Calculations on brittle cleavage along a (0001) sheet of S solutes occupying Ru lattice sites in Ru (P63/mmc) (S coverage 3.95 atoms nm⁻² or 1 per 4 primitive 1×1 cells, no net cell charge, cleavage through a 2.13 Å interlayer gap) with PBEsol on rescaled r2SCAN geometries (remark: not checked against measurements) yield a change in the rigid work of separation per S atom (from the pure crystal's) of -2.32 eV, a peak traction (in rigid separation, estimated at r2SCAN's peak opening) of 32.5 GPa and a relative change in the peak traction (from the pure crystal's, estimated at r2SCAN's peak opening) of -22.7 %. With PBEsol on rescaled r2SCAN geometries, we obtain for brittle cleavage along a (111) sheet of S solutes occupying Si lattice sites in Si (Fd-3m) (S coverage 1.95 atoms nm⁻² or 1 per 4 primitive 1×1 cells, no net cell charge, cleavage through a 2.36 Å interlayer gap) (remark: not checked against measurements) a change in the rigid work of separation per S atom (from the pure crystal's) of -0.73 eV, a peak traction (in rigid separation, estimated at r2SCAN's peak opening) of 21.8 GPa and a relative change in the peak traction (from the pure crystal's, estimated at r2SCAN's peak opening) of 2.1 %.